Computed values

## reaction Rh(acac)(CO)2(g) + 27/2 O3(g) → Rh(s) + 7 CO2(g) + 27/2 O2(g) + 7/2 H2O(g), acac: acetylacetonate
ωB97M-V with measured sublimation enthalpies results
remark: this method missed its lab check
enthalpy of reaction at 298 K: -55.86 eV